Computed values

- Au3Zn (Pm-3m): DFT-PBE lowest zone-centre optic mode frequency (negative when imaginary) 60.52 cm-1
- TiSiO4 (F-43m), +3.6% shear strain between [110] and [001]: DFT-PBE lowest zone-centre optic mode frequency (negative when imaginary) -37.00 cm-1
- trigonal Hg$_{2}$SeTe (P3m1, #156): DFT-PBE lowest zone-centre optic mode frequency (negative when imaginary) 19.20 cm-1
- orthorhombic BaCdOS (Cmcm, #63), in the BaZnOS lattice: DFT-PBEsol lowest zone-centre optic mode frequency (negative when imaginary) -76.63 cm-1, direction-averaged optical dielectric constant 5.905, long-wavelength refractive index n$_{∞}$ averaged over polarisation directions 2.430
- WPCl, 2D slab: DFT-PBEsol lowest zone-centre optic mode frequency (negative when imaginary) 220.6 cm-1
- BCT-ZnO, -2.25% strain applied along the [100] axis: vdW-DF2 lowest zone-centre optic mode frequency (negative when imaginary) 47.06 cm-1
- cubic HfNiGe (F$\bar{4}$3m, #216): DFT-PBE lowest zone-centre optic mode frequency (negative when imaginary) 190.7 cm-1
- rhombohedral Ni$_{3}$Pd (R$\bar{3}$m, #166): EAM (force field) lowest zone-centre optic mode frequency (negative when imaginary) 72.79 cm-1
- monoclinic Sn$_{3}$Ge$_{3}$N$_{8}$ (Pm, #6): PET-OMat-S (machine-learned potential) (remark: doubtful: the cell isn't fully relaxed) lowest zone-centre optic mode frequency (negative when imaginary) 18.11 cm-1
- rhombohedral Li$_{4}$AuCuSb$_{2}$ (R3m, #160): optB88-vdW lowest zone-centre optic mode frequency (negative when imaginary) 23.37 cm-1
- spinel MnCr2S4 (Fd-3m): DFT-r2SCAN (remark: not the ground state) lowest zone-centre optic mode frequency (negative when imaginary) 133.3 cm-1
- hexagonal GeC (P6$_{3}$/mmc, #194), P = 0.5 GPa: MACE-MPA-0+D3(BJ) (machine-learned potential) lowest zone-centre optic mode frequency (negative when imaginary) -79.48 cm-1
- MgCu2 (Fd-3m), at 20 GPa: RPBE lowest zone-centre optic mode frequency (negative when imaginary) 115.6 cm-1
- K2Na2OI2 (I4/mmm): SevenNet-l3i5 (machine-learned potential) lowest zone-centre optic mode frequency (negative when imaginary) 11.90 cm-1
- rhombohedral CrCo$_{3}$ (R$\bar{3}$m, #166): MEAM (force field) lowest zone-centre optic mode frequency (negative when imaginary) 63.59 cm-1
- SrTi2ZrO6 (P4/mmm): DFT-PBEsol lowest zone-centre optic mode frequency (negative when imaginary) -140.5 cm-1
- InSbNi2O6 (R3): DFT-r2SCAN lowest zone-centre optic mode frequency (negative when imaginary) 155.2 cm-1
- rhombohedral Ti$_{3}$NbCo$_{8}$ (R3m, #160): MACE-MPA-0 (machine-learned potential) lowest zone-centre optic mode frequency (negative when imaginary) 63.21 cm-1
- GaS, 2D slab: DFT-PBEsol lowest zone-centre optic mode frequency (negative when imaginary) 68.86 cm-1
- rhombohedral ZnGeN$_{2}$ (R3m, #160), shear strain of +1.5% between the [11$\bar{2}$0] and [1$\bar{1}$00] directions: revPBE+D3(BJ) lowest zone-centre optic mode frequency (negative when imaginary) 116.3 cm-1
- tetragonal Si$_{2}$CGe (P$\bar{4}$m2, #115), ε$_{biax}$ = -2% in the (001) plane: PET-OMAD-S (machine-learned potential) lowest zone-centre optic mode frequency (negative when imaginary) 150.6 cm-1
- Sr2CaO3 (P-3m1), +2.4% biaxial strain in the (0001) plane: rigid-ion Morse (force field) lowest zone-centre optic mode frequency (negative when imaginary) 107.9 cm-1
- hexagonal Zn$_{2}$PBr (P$\bar{6}$m2, #187): DFT (LDA) lowest zone-centre optic mode frequency (negative when imaginary) -131.8 cm-1
- cubic AlGe$_{2}$TaO$_{6}$ (Fm$\bar{3}$m, #225): SevenNet-l3i5 (machine-learned potential) lowest zone-centre optic mode frequency (negative when imaginary) -262.1 cm-1
- trigonal Cu$_{2}$GaAlO$_{4}$ (P$\bar{3}$m1, #164), ε$_{biax}$ = -1.2% in the (0001) plane: DFT-PBEsol lowest zone-centre optic mode frequency (negative when imaginary) 61.72 cm-1, direction-averaged optical dielectric constant 5.868
- hexagonal PbZnSe$_{2}$ (P6$_{3}$mc, #186): rVV10 lowest zone-centre optic mode frequency (negative when imaginary) 18.88 cm-1
- CdZnS2 (P-4m2), +0.5% biaxial strain in the (110) plane: DFT-PBE lowest zone-centre optic mode frequency (negative when imaginary) 69.21 cm-1, direction-averaged optical dielectric constant 6.132, long-wavelength refractive index n$_{∞}$ averaged over polarisation directions 2.476
- PtS$_{2}$, 2D slab: DFT-PBE lowest zone-centre optic mode frequency (negative when imaginary) 287.7 cm-1
- Ga3AlN4 (P3m1), +3% biaxial strain in the (0001) plane, other dimensions held: DFT-PBEsol lowest zone-centre optic mode frequency (negative when imaginary) 108.4 cm-1
- trigonal PdTe$_{2}$ (P$\bar{3}$m1, #164), shear strain of +2.25% between the [1$\bar{1}$00] and [0001] directions: optB88-vdW lowest zone-centre optic mode frequency (negative when imaginary) 53.79 cm-1
- Ge2InTaO6 (P4/mmm): r²SCAN+rVV10 lowest zone-centre optic mode frequency (negative when imaginary) -312.6 cm-1
- orthorhombic GeSiO$_{4}$ (Cmmm, #65), shear strain of +3.38% between the [001] and [100] directions: MACE-MPA-0+D3(BJ) (machine-learned potential) lowest zone-centre optic mode frequency (negative when imaginary) 185.6 cm-1